Computed values

gaseous Ge(OH)(iPr-amd), name: (N,N'-diisopropylacetamidinato)(hydroxo)germanium by ωB97M-V//ωB97X-D3(BJ) -> N 2p character of the orbital vacated on vertical ionization 84 %, C 2p character of the orbital vacated on vertical ionization 8 %, root-mean-square orbital radius r_rms of the electron removed by vertical ionization 1.9 Å
gaseous Pd(NH2)(hfac), name: amido(hexafluoroacetylacetonato)palladium by ωB97M-V//ωB97X-D3(BJ) -> N 2p character of the orbital vacated on vertical ionization 58 %, Pd 4d character of the orbital vacated on vertical ionization 28 %, O 2p character of the orbital vacated on vertical ionization 5 %, N 2s character of the orbital vacated on vertical ionization 4 %, root-mean-square orbital radius r_rms of the electron removed by vertical ionization 1.6 Å